| Compound | Symmetry | Case | Functional | Remark | Formation energy [eV] |
|---|---|---|---|---|---|
| LaPd3In2 | P63/mmc | neutral In vacancy, 36-atom cell, from the pure elements | vdW-DF-C09 | doubtful: it includes the strain energy of another functional's geometry | 2.31 |
| SrCaZn2As3 | P-1 | neutral Zn antisite on the Ca site, 28-atom supercell, referenced to the pure elements | GAM | doubtful: it includes the strain energy of another functional's geometry | 2.23 |
| ScAu2Al | Fm-3m | neutral Al antisite on the Sc site, 32-atom supercell, referenced to the pure elements | mBEEF | doubtful: it includes the strain energy of another functional's geometry | 1.78 |
| Hf2AlN | R-3m | neutral native Al interstitial, 28-atom supercell, referenced to the pure elements | r2SCAN+SOC | doubtful: it includes the strain energy of another functional's geometry | 2.33 |
| half-Heusler MgPtSn | - | neutral missing Pt atom, 24-atom supercell, referenced to the pure elements | LAK | - | 2.57 |
| In4Ga2PAs5 | Pmm2 | neutral In vacancy (site 1 of 4), 24-atom cell, from the pure elements | PET-OMat-S (machine-learned potential) | - | 2.99 |
| Sc3Ir2Sn | P4/mmm | neutral missing Ir atom, 24-atom supercell, referenced to the pure elements | MACE-MPA-0 (machine-learned potential) | - | 2.08 |
| Pb5Sn3S8 | Pmm2 | neutral Sn antisite on the Pb site (site 1 of 4), 32-atom supercell, referenced to the pure elements | DFT-LDA | doubtful: it includes the strain energy of another functional's geometry | 0.31 |
| ordered Sn0.3125Ge0.6875 | P1 | neutral missing Sn atom (site 1 of 5), 48-atom supercell, Ge-rich conditions | PET-OMat-S (machine-learned potential) | - | 0.32 |
| Hf2Zr2MoC5 | R3m | neutral missing C atom (site 1 of 5), 30-atom supercell, referenced to the pure elements | rev-vdW-DF2 | doubtful: it includes the strain energy of another functional's geometry | 1.29 |
| Ti3TaN | Pm-3m | neutral missing Ta atom, 40-atom supercell, referenced to the pure elements | GGA-PBEsol | - | 2.07 |
| Cu4Ga3AlSe8 | P1 | neutral Se vacancy (site 4 of 8), 32-atom cell, from the pure elements | PET-OMat-S (machine-learned potential) | - | 2.71 |
| Pb6SSe2Te3 | P3m1 | neutral Se-on-Te antisite (site 1 of 3), 36-atom cell, from the pure elements | WC | doubtful: it includes the strain energy of another functional's geometry | -0.29 |
| InGa3Sb4 | Pmm2 | neutral Sb vacancy (next to 4 Ga), 32-atom cell, from the pure elements | r2SCAN+rVV10+SOC | doubtful: it includes the strain energy of another functional's geometry | 3.68 |
| Ca4La | R-3m | neutral missing La atom, 35-atom supercell, Ca-rich conditions | HSE | doubtful: it includes the strain energy of another functional's geometry | 1.33 |
| ScFe4Si2 | P42/mnm | neutral Fe antisite on the Si site, 28-atom supercell, referenced to the pure elements | HSE | doubtful: it includes the strain energy of another functional's geometry | 1.98 |
| NbPt12Zn3 | P4/mmm | neutral N interstitial, 32-atom supercell, referenced to the pure elements | r²SCAN | - | 2.63 |
| SrHgO2 | R-3m | neutral missing Hg atom, 28-atom supercell, referenced to the pure elements | GGA-PBEsol | - | 4.05 |
| Zr3NbAl2C2 | P3m1 | neutral Zr-on-Nb antisite, 32-atom cell, from the pure elements | mBEEF | doubtful: it includes the strain energy of another functional's geometry | -0.55 |
| Pt8Te | I4/mmm | neutral missing Pt atom (next to 11 Pt and 1 Te), 27-atom supercell, Pt-rich conditions | r2SCAN+SOC | doubtful: it includes the strain energy of another functional's geometry | 0.48 |
| Pt9Pd2Sb | P4/mmm | neutral missing Pd atom, 24-atom supercell, referenced to the pure elements | PET-MAD-S 1.6 (machine-learned potential) | - | 0.88 |
| Ni6AlTe2 | Cm | neutral Ni antisite on the Te site (5-fold site), 36-atom supercell, referenced to the pure elements | GAM | doubtful: it includes the strain energy of another functional's geometry | 2.35 |
| Y8SbTe4Se3 | R-3m | neutral missing Y atom (next to 3 Se and 3 Te), 32-atom supercell, referenced to the pure elements | r²SCAN | - | 0.82 |
| Cu5Si2S7 | C2 | neutral N interstitial, 28-atom supercell, referenced to the pure elements | SevenNet-0 (machine-learned potential) | - | 1.53 |
| Ca3Ni4Si4 | I-43m | neutral Ca vacancy, 33-atom cell, from the pure elements | MACE-MPA-0 (machine-learned potential) | - | 2.15 |
| HfZr2TaN4 | P3m1 | neutral missing Zr atom (site 1 of 2), 32-atom supercell, referenced to the pure elements | r²SCAN | - | 2.62 |
| Sr2Pt4Ga3Bi | C222 | neutral Bi antisite on the Ga site (5-fold site), 30-atom supercell, referenced to the pure elements | HSE | doubtful: it includes the strain energy of another functional's geometry | 0.92 |
| MgHg2STe2 | Cm | neutral missing Hg atom (next to 2 S and 2 Te), 36-atom supercell, referenced to the pure elements | r²SCAN | - | 1.52 |
| In3NPSb | Cm | neutral missing In atom (site 6 of 6), 36-atom supercell, referenced to the pure elements | PET-OMat-S (machine-learned potential) | - | 2.77 |
| TiPt6Ga | P4/mmm | neutral N interstitial, 32-atom cell, from the pure elements | GGA-PBEsol | - | 2.48 |
| ZrSn4S2Se8 | P3m1 | neutral Se antisite on the Sn site (site 1 of 4), 45-atom supercell, referenced to the pure elements | HSE06+D3(BJ) | doubtful: it includes the strain energy of another functional's geometry | 2.39 |
| Nb5Au2 | I4/mmm | neutral Au antisite on the Nb site (next to 14 Nb), 35-atom supercell, Au-rich conditions | GGA-PBEsol | - | 0.05 |